C11b MoSi2(110) / about 10 Å of melt-quenched TaN / C11b MoSi2(110) junction, most stable of 3 small samples, stacking sequence given bottom to top, close-packed rows aligned / r2SCAN (remark: a learned potential made the glass) / net Bader charge of the lower MoSi$_{2}$ layer normalised by area: -2.3 e/nm² / net charge per unit area of the TaN from Bader analysis: 2.3 e/nm² / areal net Bader charge of the upper MoSi$_{2}$: 0.0 e/nm²
C11b MoSi2(110) / 4 atomic planes of bcc Mo(110) / C11b MoSi2(110) junction, films in order from the bottom, supercell of 4/10/4 surface cells, strained ≤ 0.9% to match, close-packed rows of each film at 4° then 4° to those of the film below / r2SCAN (remark: an idealized interface) / net Bader charge of the lower MoSi$_{2}$ layer normalised by area: -1.7 e/nm² / Bader charge per area on the Mo (positive = electron loss): 3.4 e/nm² / areal net Bader charge of the upper MoSi$_{2}$: -1.7 e/nm²